Simulation summary

When rhombohedral PbGe51 [No. 146] is calculated with r2SCANh, the D_calc is 5.45 g/cm³ and the energy relative to competing phases is 116 meV/atom.
When tetragonal Hf4O5 [No. 87] is calculated with r²SCAN, the D_calc is 12.03 g/cm³, the energy relative to competing phases is 509 meV/atom, the atomization energy per atom is 7.08 eV/atom and the Fermi-level density of states is 0.31 per eV per atom.
When hexagonal Nb3S4 [No. 176] is calculated with r²SCAN, the D_calc is 4.95 g/cm³, the energy relative to competing phases is -21 meV/atom, the atomization energy per atom is 5.75 eV/atom and the Fermi-level density of states is 0.48 per eV per atom.
We ran r2SCAN+rVV10 on In24GeBi22Te [P4mm] and found that its D_calc is 8.63 g/cm³, its energy relative to competing phases is 30 meV/atom, its atomization energy per atom is 2.65 eV/atom and its Fermi-level density of states is 0.24 per eV per atom.
We ran r2SCAN+D4 on orthorhombic AuCu2Te3 [No. 63] and found that its D_calc is 7.87 g/cm³, its energy relative to competing phases is 85 meV/atom and its Fermi-level density of states is 0.40 per eV per atom.
We ran r²SCAN on Ba2NiPtO6 [P21/m] and found that its D_calc is 7.19 g/cm³, its energy relative to competing phases is 8 meV/atom and its atomization energy per atom is 4.99 eV/atom.
When monoclinic WVO5 [No. 12] is calculated with r2SCAN+U+rVV10, the D_calc is 5.88 g/cm³ and the energy relative to competing phases is 54 meV/atom.
We ran r²SCAN on FeGe16Si6O44(PO4) [P1] and found that its D_calc is 3.79 g/cm³, its energy relative to competing phases is 69 meV/atom and its atomization energy per atom is 5.33 eV/atom.
We ran r2SCAN+U on triclinic W2MnKO8 [No. 2] and found that its D_calc is 6.29 g/cm³ and its energy relative to competing phases is 25 meV/atom.
We ran r²SCAN on LaYb3H9 [P3m1] and found that its D_calc is 7.21 g/cm³, its energy relative to competing phases is 22 meV/atom, its atomization energy per atom is 3.08 eV/atom and its Fermi-level density of states is 0.74 per eV per atom.
We ran GGA-PBEsol on rhombohedral Zr4CsN5 [No. 166] and found that its D_calc is 6.84 g/cm³, its energy relative to competing phases is 18 meV/atom and its Fermi-level density of states is 0.21 per eV per atom.
We ran r²SCAN on tetragonal Al2Pd4BaSi2 [No. 123] and found that its D_calc is 7.17 g/cm³, its atomization energy per atom is 4.66 eV/atom and its Fermi-level density of states is 0.375 per eV per atom.